DFT results

formula; symmetry; functional; remark; net spin moment [μ_B/atom]
NaHgF3; Pnma; rev-vdW-DF2; -; 0.00
Ho2Mg; I4/mmm; r2SCAN+rVV10; 4f moments left out; 0.34